First-principles data

When an In atom (neighbours O at 2.10, 2.15, 2.15, 2.16, 2.28 and 2.31 Å; nearest metal Zn at 2.99 Å; 3.07 Å from the defect) at interstitial H (charge 0; as H on metal; nearest metals Zn at 1.7 Å, Zn at 1.8 Å, In at 3.0 Å, In at 3.1 Å and Zn at 3.2 Å) in non-crystalline In-Zn oxide of metal composition In:Zn = 1:1 is calculated with r2SCAN (remark: a learned potential made the glass; the structure isn't a minimum in HSE06; this form is never the stable one in HSE06), the site-projected s spin magnetisation (PAW sphere) is -0.002 electrons, the p component of the local spin magnetization in the PAW sphere is -0.002 electrons and the d component of the site-projected spin magnetisation (PAW sphere) is 0.000 electrons.

We ran r2SCAN on an O atom (bonded to 2 In and 1 Ga; 3.45 Å from the defect) at an O vacancy holding one H (charge -1; as H on metal; the missing O was bonded to 2 In and 1 Zn; nearest metals In at 1.9 Å, Zn at 2.2 Å, In at 2.2 Å, Ga at 3.3 Å and Ga at 3.6 Å) in amorphous InGaZnO4 (remark: such values missed their lab check; a learned potential made the glass; it may ionize in a larger cell; metals trap two of the electrons, and in HSE06 such forms are almost never as stable as charge +1; includes a lasting rearrangement of the glass) and found that its C_Q(¹⁷O) is 5.34 MHz and its quadrupolar asymmetry parameter ηQ is 0.24.

When the reaction Ti* + 4 F* + 4 Sn(acac)2(g) → Ti vacancy + Ti(acac)4(g) + 4 SnF(acac)(g) at a top Ti atom (originally bonded to 4 O and 2 F) on fluorinated anatase TiO2(101), with 10.3 F per nm² (A = 1.16 nm² per surface cell) is calculated with HSE06-D3(BJ)//r2SCAN+rVV10 (remark: r2SCAN+rVV10 missed its lab check on which materials etch), the overall reaction energy per removed atom is 4.38 eV.

When C on Si's site next to P on Si's site in β-Si3N4 (P63/m) (charge 0, C1 symmetry, local vibrational mode: the 2nd highest of 4, mostly of atoms other than the defect's P and C, in a phonon gap) is calculated with r2SCAN (remark: its lab check passed, but had no case like this), the mode frequency (harmonic) is 828 cm⁻¹.

When the reaction [C4H9O3P]H* + HfCp(NMe2)3 → [C4H9O3P]Hf(C5H5)(NMe2)2* + HNMe2 (HfCp(NMe2)3 = (cyclopentadienyl)tris(dimethylamido)hafnium) at a full inhibitor layer of butylphosphonic acid (bound by BuPO3H2 + OH* → PC4H10O3* + H2O; 3.3 per nm²), less one molecule per cell, on a-HfO2 with an OH site density of 6.7 sites/nm² (10 Pa gas pressure, 1.19 nm² cell) is calculated with transition-state theory on r2SCAN+rVV10 (remark: not checked against measurements; from a constrained structure, not a true saddle; one patch of a glass that a learned potential made; with estimated vibrations), the log10 of the net rate per site in s⁻¹ at 150 °C, ignoring competing reactions is 1.5, the log10 of the net rate per site in s⁻¹ at 250 °C, ignoring competing reactions is -0.2 and the log10 of the net rate per site in s⁻¹ at 350 °C, ignoring competing reactions is -1.3.

When a complex of F at an interstitial site and a Si vacancy in diamond cubic Si (charge -1, spin 1, about C3v symmetry, nucleus: Si with 4 Si at 2.36 to 2.37 Å, 2.36 Å from the atom with the most spin, mean of 6 alike) is calculated with HSE06 (remark: rough, as it's sensitive to the k-mesh; the isotropic part lacks core polarization), the smallest-magnitude principal value of the ²⁹Si hyperfine tensor is -3.16 MHz, the ²⁹Si hyperfine parameter A2 (principal values ordered by magnitude) is -3.96 MHz and the largest-magnitude principal value of the ²⁹Si hyperfine tensor is -8.56 MHz.

When H_i point defect near the interface of a-Al2O3 on a-SiO2 (site in a-SiO2 at 0.3 Å from interface no. 2, bound to 1 O in the +1 state and to 1 Al in the -1 state) is calculated with TASK (remark: one site in one model; a metastable level in HSE06; a lower state of another sort isn't counted; the H stays a proton, with its electrons on the stack's own atoms; its depth differs with its charge; the same calculation in HSE06 missed its lab check), the ε(+1/0) − E_VBM, a-Al2O3 is 4.19 eV and the ε(0/-1) − E_VBM, a-Al2O3 is 1.96 eV.

We ran r2SCAN+rVV10//rev-vdW-DF2 on loss of a C atom from CHC* to the Si-terminated Mo5Si3(110) surface, leaving CH* + C* (remark: not checked against measurements) and found that its reaction energy with each species adsorbed separately is 0.24 eV.

When the etch step (*O)2SiF2 + H2O(g) → (*O)SiF2(OH) + *OH (H2O breaking the Si-O back bond; once the site has reacted with 1 HF) on OH-terminated α-cristobalite SiO2(101) (4.9 single silanols/nm²) (A = 1.63 nm² per surface cell) is calculated with transition-state theory on rev-vdW-DF2//r2SCAN+rVV10 (remark: r2SCAN+rVV10 missed its lab check on barriers; a higher saddle may lie on the way), the log10 r (r in s⁻¹ per free site) from the gas phase at 1 Torr, 25 °C is -8.9, the log10 r (r in s⁻¹ per free site) from the gas phase at 1 Torr, 250 °C is -4.4, the log10 r (r in s⁻¹ per free site) from the gas phase at 1 Torr, 600 °C is -1.9, the log10 of the first-order rate constant in s⁻¹ for reaction of the adsorbed reactant at 25 °C is -8.3, the log10 of the first-order rate constant in s⁻¹ for reaction of the adsorbed reactant at 250 °C is 0.4 and the log10 of the first-order rate constant in s⁻¹ for reaction of the adsorbed reactant at 600 °C is 5.1.

We ran DD-r2SCAN on a complex of B on the Si site and B on the C site in 4H-SiC (P6_3mc) (most stable geometry for each charge state) (remark: not checked against measurements) and found that its algebraically smallest eigenvalue of Pij, the elastic dipole tensor, in the -1 charge state with EF at the valence-band edge (positive if the crystal expands) is -4.3 eV, its elastic dipole P_mid (intermediate eigenvalue, positive for outward expansion of the crystal), charge -1, EF = VBM is -2.1 eV and its largest eigenvalue of the defect force-dipole tensor at charge -1, with the Fermi level at the valence band edge (positive when the defect expands the lattice) is 2.4 eV.

We ran transition-state theory on optB88-vdW//r2SCAN+rVV10 on bis(ethylcyclopentadienyl)ruthenium adsorbed on a full inhibitor layer of bis(dimethylamino)dimethylsilane (bound by SiMe2(NMe2)2 → SiC4H12N* + C2H6N*; 1.3 per nm²) on bare W(110) surface (10 Pa gas pressure, 1.48 nm² cell) (remark: not checked against measurements; with estimated vibrations) and found that its base-10 logarithm of the equilibrium fractional coverage of the intact adsorbate at 250 °C, without reactions is -6.5.

When decomposition of surface-bound Nb(CH3NCH2) to Nb* and CH3NCH2* on Si-terminated NbSi2 (10-12) is calculated with harmonic transition-state theory on r2SCAN+rVV10//rev-vdW-DF2 (remark: the same calculation in rev-vdW-DF2 missed its lab check on barriers; the surface itself rearranges), the 200 °C forward rate constant, log10(k/s⁻¹) is -0.9, the 300 °C forward rate constant, log10(k/s⁻¹) is 1.3, the 400 °C forward rate constant, log10(k/s⁻¹) is 2.9 and the log10 kb (s⁻¹ per site, unit coverages) at 300 °C is 3.4.